Simulation summary

clean Si(001)-2×1 whose outermost atomic layer is As, neutral N atom on Si's site, periodic surface cell, 2.36 nm² by r2SCAN+rVV10 -> mean length of the N atom's bonds to the host (in the ninth atomic layer) 1.84 Å